Simulation summary

| compound | symmetry | method | remark | result |
|---|---|---|---|---|
| Mn4OsIr2Ga intermetallic | I-4m2, tetragonal | r2SCAN | - | magnetic moment 0.00 Bohr magnetons per atom |
| Hf5Fe2Cu intermetallic | P3m1, trigonal | r2SCAN | the magnetic order is undecided | magnetic moment 0.45 Bohr magnetons per atom |
| calcium zirconium oxide CaZrO | P-3m1, trigonal | r2SCAN | - | heat of formation -1.79 eV per atom |
| BeCN2 | I-4m2 | r2SCAN | - | B0 126 GPa |